[PBEsol] HgMoO4 in P2/c (remark: doubtful: two programs disagree under PBEsol): median optical excitation energy = 4.515 eV
[PBEsol+D3(BJ)] Cu3TeO3F3 in R3: magnetic moment per atom = 0.20 μB/atom
[MACE-MPA-0 (machine-learned potential)] tetragonal SrMgAuSi2 in I-4m2, #119: shear modulus (VRH average) = 42.50 GPa, Young's modulus (Voigt–Reuss–Hill average) = 105.3 GPa, second-order elastic constant C11 = 125.2 GPa, second-order elastic constant C12 = 26.23 GPa, second-order elastic constant C13 = 43.56 GPa, second-order elastic constant C33 = 131.1 GPa
[LDA] cubic Mn2CoSi in F-43m, #216, on the lattice of Mn2CoZn: D(E) averaged from about 0.2 eV below to about 0.2 eV above E_F = 0.810 states/eV per atom, Fermi-surface average of v_F = 1.399 10⁵ m/s, spin polarisation near the Fermi level = 90.87 %, largest single-site spin moment (m_max) = 2.358 μ_B
[PBEsol] tetragonal NbCo2Al3 in P4/mmm, #123: formation enthalpy = -0.52 eV/atom
[EAM (force field)] orthorhombic Fe7Ni in Pmmm, #47: shear modulus (VRH average) = 72.36 GPa, Young's modulus (Voigt–Reuss–Hill average) = 189.2 GPa, Hill-averaged Poisson ratio = 0.308, aggregate compressional wave velocity V_P = 5.719 km/s, polycrystalline transverse sound velocity = 3.014 km/s, elastic-constant Debye temperature T_D = 441.7 K
[HSE06] rhombohedral CaSnC2O6 in R-3, #148: theoretical E_g = 4.81 eV
[PBEsol0] tetragonal Sc5InN6 in P4/mmm, #123: theoretical E_g = 1.79 eV
[PBEsol] SnWO5 in C2: formation enthalpy = -1.92 eV/atom
[PBEsol] KMg4PAs2 in P4/mmm: lowest Γ-point phonon frequency excluding acoustic modes (imaginary reported as negative) = 47.81 cm⁻¹
[PBEsol] tetragonal MnCoSi in I4mm, #107: theoretical E_g = 0.00 eV
[r2SCAN+D3(BJ)] tetragonal Na4SrTe2F2 in P4/mmm, #123: hole eff. mass (directional harmonic avg.) = 1.017 m0
[HSE12] trigonal SrHfSb2O8 in P-3m1, #164: theoretical E_g = 4.59 eV
[r2SCAN+rVV10] rhombohedral Ni2RuAl4 in R3m, #160: atomic volume = 13.4 Å³ per atom
[GW (G0W0 from HSE06)] trigonal BaCaAg2As2 in P-3m1, #164, +1.5% uniaxial strain along [11-20]: theoretical E_g = 0.42 eV
[r2SCAN+D3(BJ)] CS2 in Cmce, at 1 GPa (remark: doubtful): electron effective mass = 0.84 m0